- Sc₂MgAu₂ (P4/mbm): DFT (r2SCAN) CIE L* 81, CIE 1976 a* coordinate -1, CIELAB yellow-blue coordinate b* 4, chroma (C*ab) 4
- Mg₂Ag₃Zn₂ (C2/m): DFT (r2SCAN) CIE L* 85, CIE 1976 a* coordinate 1, CIELAB yellow-blue coordinate b* -3, chroma (C*ab) 4
- ScNi2B2 (C2/c): DFT (r2SCAN) CIE L* 75, CIE 1976 a* coordinate 1, CIELAB yellow-blue coordinate b* 5, chroma (C*ab) 5
- ScZr2As2 (P4/mbm): DFT (r2SCAN) CIE L* 73, CIE 1976 a* coordinate 0.00, CIELAB yellow-blue coordinate b* 3, chroma (C*ab) 3
- Y₃Ni₄Ge₄ (Immm): DFT (r2SCAN) CIE L* 73, CIE 1976 a* coordinate 3, CIELAB yellow-blue coordinate b* -2, chroma (C*ab) 3
- Pd2Pt5Sn (Pbam): DFT (r2SCAN) CIE L* 85, CIE 1976 a* coordinate 0.00, CIELAB yellow-blue coordinate b* 4, chroma (C*ab) 5
- BaScMgPt2 (I-4m2): DFT (r2SCAN) CIE L* 72, CIE 1976 a* coordinate 11, CIELAB yellow-blue coordinate b* 5, chroma (C*ab) 12
- Sr₂AlGe (P2₁/m): DFT (r2SCAN) CIE L* 71, CIE 1976 a* coordinate 3, CIELAB yellow-blue coordinate b* -1, chroma (C*ab) 3
- LaY₃Al₄ (P4/mmm): DFT (r2SCAN) CIE L* 83, CIE 1976 a* coordinate 2, CIELAB yellow-blue coordinate b* 0.00, chroma (C*ab) 2
- LaAu₂In₄ (Pnma): DFT (r2SCAN) CIE L* 83, CIE 1976 a* coordinate 1, CIELAB yellow-blue coordinate b* 0.00, chroma (C*ab) 1
- MgPt (P4/mmm): DFT (r2SCAN) CIE L* 83, CIE 1976 a* coordinate 1, CIELAB yellow-blue coordinate b* 1, chroma (C*ab) 2
- MgPt₆Sb (Fm3̄m): DFT (r2SCAN) CIE L* 81, CIE 1976 a* coordinate -4, CIELAB yellow-blue coordinate b* -1, chroma (C*ab) 4
- SrNbRuAs₂ (I4̄m2): DFT (r2SCAN) CIE L* 70, CIE 1976 a* coordinate 5, CIELAB yellow-blue coordinate b* -4, chroma (C*ab) 6
- Ni3AuAs8 (R-3): DFT (r2SCAN) CIE L* 82, CIE 1976 a* coordinate 0.00, CIELAB yellow-blue coordinate b* -2, chroma (C*ab) 2
- MoFeSi (F4̄3m): DFT (r2SCAN) CIE L* 82, CIE 1976 a* coordinate 4, CIELAB yellow-blue coordinate b* 6, chroma (C*ab) 7
- KZrS2 (R-3m): DFT (r2SCAN) CIE L* 43, CIE 1976 a* coordinate 3, CIELAB yellow-blue coordinate b* -22, chroma (C*ab) 22